Calculated properties

gaseous MnF4⁺, triplet, cation of: manganese tetrafluoride
functional: ωB97X-D3(BJ)
Mn(center)–F(ligand) distance: 1.624 Å
smallest F–Mn–F bond angle: 109 degrees
∠(F–Mn–F)_max: 110 degrees